Formula; Space group; System; Functional; Result; measured
LaAlO3; I4/mcm, no. 140; -; GGA-PBE; "unit-cell edge length a 5.387 Å; cell parameter along the c axis 7.672 Å; calculated density 6.381 g cm⁻³; ⟨dNN⟩ 2.042 Å; mean bond length at the Al site for 6-fold coordination 1.920 Å"; LaAlO3 (pseudocubic perovskite, R-3c): density = 6.51 g/cm³ (single crystal, 298 K)
TaMoSe4; P-3m1, no. 164; point defect Cl(Se) (site 2 of 4), 1 in 24; r2SCAN+D3(BJ); "unit-cell edge length a 3.369 Å; cell parameter along the c axis 25.86 Å; average bond length at the dopant site (3 nearest neighbors) 2.534 Å; relative change in mean atomic volume -0.585 %"; -
Si3CSn2; P3m1; -; GGA-PBEsol; "unit-cell edge length a 3.857 Å; cell parameter along the c axis 9.638 Å"; -
BaSrZr2O6; I-42m; -; GGA-PBEsol; "unit-cell edge length a 5.824 Å; cell parameter along the c axis 8.385 Å; calculated density 5.879 g cm⁻³; ⟨dNN⟩ 2.214 Å; mean bond length at the Zr site for 6-fold coordination 2.095 Å"; -